BaO₄SrTi (C2/m); HSE; calculated E_g (direct): 5.58 eV